First-principles data

## rutile-structured TiO₂, (110) film strained 50% of the way to the lattice of IrO2, space group Cmm2
r²SCAN+rVV10 results
remark: not checked against measurements
mean bond length of Ti: 1.955 Å
shortest bond of Ti: 1.893 Å
effective coordination number of Ti: 5.7
largest displacement of Ti from its ideal site: 0.11 Å
largest displacement of O from its ideal site: 0.01 Å

## elementary step CH₂CCHCCH₂* → CH₂CCHCCH* + H* at the Al/Ni-terminated (110) surface of NiAl
harmonic transition-state theory on optB88-vdW//rev-vdW-DF2 results
remark: the same calculation in rev-vdW-DF2 missed its lab check on barriers
log10 of the forward rate constant in s⁻¹ (200 °C): 2.6
log10 of the forward rate constant in s⁻¹ (300 °C): 4.4
log10 of the forward rate constant in s⁻¹ (400 °C): 5.7
log10 of the backward rate constant in s⁻¹ (300 °C, per site at unit coverages): 6.6